DFT results

0.7-micron-thick AlP with 1E15/cm³ doping was studied in VASP (mBJ) (remark: an upper limit), where its log10 of the tunnelling current at breakdown equals -20 A/cm².

a 2.2 × 10¹⁶ cm⁻³ doped, 1.4 µm thick GaIn3P4 layer was studied in band-to-band tunnelling in the simulated diode, from HSE06-matched PBE bands, where its log10 of the tunnelling current at breakdown equals -13.2 A/cm².

a 20-µm-thick 4H-BP layer with a doping concentration of 7 × 10¹⁵ cm⁻³ was studied in Band-to-band tunnelling model with HSE06 gap and PBE momentum matrix elements (remark: an upper limit), where its log10 of the tunnelling current at breakdown equals -20 A/cm².

Within band-to-band tunnelling in the simulated diode, from HSE06-matched PBE bands, 0.5 µm of InP, doped to 3e16 cm⁻³ is found to have a log10 of the tunnelling current at breakdown of -9.14 A/cm².